Simulation summary

Within rVV10, rhombohedral Bi₄Se₃ [R-3m] is found to have a volume of 32.0 Å³/atom.

Within HSEsol+SOC, LiAgCu [P3m1] (on the lattice of PdAgCu) is found to have a density of states within about 0.2 eV of the Fermi level of 0.234 states/eV per atom and a mean Fermi velocity of 12.26 10⁵ m/s.

orthorhombic V₅Cr [Cmmm] was studied in PBEsol, where its elastic Debye temperature equals 316.5 K.

Within revTPSS, Sn5S2Se2Te [R3m] (remark: doubtful: it includes the strain energy of another functional's geometry) is found to have a formation energy of -0.43 eV/atom.

rhombohedral KLi₂P [R-3m] was studied in HSE06, where its calculated band gap equals 1.31 eV.

Within PET-MAD-S 1.6 (machine-learned potential), tetragonal AlBP₂ [P-4m2] (at a pressure of 12 GPa) (remark: without LO-TO splitting) is found to have a highest zone-center phonon frequency of 745 cm-1.

Within HSE06, orthorhombic MoWO₆ [Pma2] (remark: doubtful: the cell and its end members may not have kept one structure) is found to have an energy of mixing from WO3 and MoO3 in the Pbcm structure of 4.571 meV/atom.

cubic PtBiS [P2₁3] was studied in r²SCAN, where its volume equals 21.4 Å³/atom.